Crystal & Symmetry & Case & lab value & Functional & Remark & Hole mass (harmonic mean over directions) [m_e] \\
\hline
C14H8S6 & P21/c & at 1 GPa & - & rVV10 & - & 2.022 \\
CdPb3Zn2O6 & Cmm2 & - & - & rev-vdW-DF2 & doubtful & 0.773 \\
Bi$_{3}$AsS$_{2}$Te$_{4}$ & R3m & - & - & rev-vdW-DF2 & doubtful: the gap is so narrow that the bands may be inverted & 0.178 \\
21R-SiC & - & at 8 GPa & SiC (phase not stated) at ambient pressure: hole mass = 1 m_e & PBEsol & - & 0.642 \\
PdSe2Br6 & P-1 & - & - & SCAN+rVV10 & doubtful & 1.130 \\
RhLiRbF$_{6}$ & P312 & - & - & r2SCAN & doubtful & 7.441 \\
LiCs$_{2}$NF$_{6}$ & Fm$\bar{3}$m & - & - & EV93 & doubtful & 4.470 \\
rhombohedral TaBiBa$_{2}$O$_{6}$ & - & +3.6% shear strain between [1-100] and [0001] & - & r2SCAN & doubtful & 0.407 \\